Q: What does r²SCAN give for GeO2 in Pbcn?
A: The shear modulus G is 153 GPa and the Young modulus is 381 GPa.
Experimentally, GeO2 (amorphous, glass) has a Young's modulus of 43.3 GPa. Experimentally, GeO2 (amorphous, vitreous) has a shear modulus of 18.1 GPa (298 K).